Mg2HfFeRh4 in P4/mmm; DFT-PBEsol; cell length a: 4.358 Å; cell parameter along the c axis: 6.198 Å; density ρ: 9.801 g/cc; mean nearest-neighbour distance: 2.655 Å; average distance from Hf to its 8 nearest neighbors: 2.712 Å
RuSeTe in P21/c, #14, phosphorus at the tellurium position, 1 in every 8 substituted; BLYP; calculated largest spacing between adjacent energy levels near the Fermi level: 0.426 eV; calculated energy of the lowest unoccupied state relative to the highest occupied state: 0.000 eV
cesium gold germanide (Cs3AuGe4) in Pmmn, #59, (100)-oriented surface, 10.7 Å slab; DFT-HSE06; E_vac − E_CBM: 2.10 eV
K2HfH6 in P-62m, Cs substituting for K, 1 in 12; DFT-r2SCAN; ΔE_sub: 0.57 eV